{"compound": "Zr3CoSi3", "space_group": "Cmcm", "method": "r2SCAN meta-GGA", "compression modulus [GPa]": 164}